Calculated properties

Formula; Symmetry; Functional; Result
CuPdO2; Pmna, #53; r2SCAN+U; "average Bader volume per Cu atom 10.2 Å3; average Bader volume per Pd atom 15.6 Å3; average Bader volume per O atom 10.3 Å3"
ScHfCu2Sn2; P3m1, #156; r2SCAN meta-GGA; formation energy from the elements -0.44 eV atom⁻¹